Simulation summary

Cu2CaCl4 (P-42m, tetragonal) | DFT-LDA | formation energy: -1.3 eV per atom
MgHg2O3 (Immm, orthorhombic) | DFT (PBEsol) (remark: doubtful) | average nearest-neighbor distance ⟨d_NN⟩: 2.208 angstrom | unit-cell edge length b: 4.452 angstrom | unit cell dimension c: 10.54 angstrom